LaSbO4 (space group C2/c), N substituting for O (4-fold site), 1 in 16
functional: HISS
theoretical gap between filled and empty levels: 3.614 eV
net spin moment of the cell: 1 μB
largest spin moment on one atom: 0.757 μB

Cd5S3Te2 (space group R3m), Cl substituting for S (site 2 of 3), 1 in 12
functional: r2SCAN meta-GGA
remark: doubtful
substitution energy: 0.45 eV

Ag2ZnF5 (space group Cc)
functional: GAM
density of states within about 0.4 eV of the Fermi level: 0.441 states/eV per atom

UOs2Si2 (space group Fmmm)
functional: rVV10
density of states within about 0.4 eV of the Fermi level: 0.887 states/eV per atom
largest spin moment on one atom: 1.598 μB

intermetallic Nb11Mo(010) slab (space group Cmmm), 20.8-Å-thick slab
functional: HSE06 hybrid DFT
theoretical band gap: 0.00 eV

GeSeTe (space group P3m1)
functional: DFT-LDA
theoretical band gap: 0.00 eV

intermetallic HfZr3Pd2 (space group P4mm), substitutional Zn impurity at the Pd site (Zn_Pd) (next to 8 Zr), 1/8 substitution
functional: r2SCAN meta-GGA
substitution energy: 0.98 eV

BaSrMgPd (space group R3m), neutral Pd-on-Sr antisite, 28-atom cell, from the pure elements
functional: DFT (PBEsol)
formation energy: 0.69 eV

CsH (cesium hydride) (space group P-6m2), substitutional Ba impurity at the Cs site (Ba_Cs), 1/18 substitution
functional: DSH
remark: doubtful: the k-mesh, or the interpolation on it, may be too coarse
theoretical widest gap near the Fermi level: 3.889 eV
net spin moment of the cell: 1 μB
largest spin moment on one atom: 0.018 μB
measured: CsH (Fm-3m): band gap = 4.4 eV (at zero pressure)

Mo2TiSiC4(11-20) slab (space group P3m1), 8.3-Å-thick slab
functional: r2SCAN meta-GGA
mean distance to the nearest neighbour: 1.917 Å
distance between the film's outermost nuclei: 7.173 Å
shortest distance between two atoms: 1.784 Å

LaZrSi (lanthanum zirconium silicide) (space group P4/nmm), substitutional Ta impurity at the Zr site (Ta_Zr), 1/8 substitution
functional: HSE06 hybrid DFT
density of states within about 0.4 eV of the Fermi level: 0.812 states/eV per atom

Ca3W2N6, (101) film, about 8 Å thick (on the ordered crystal's own axes)
functional: r2SCAN meta-GGA
electron affinity: 3.20 eV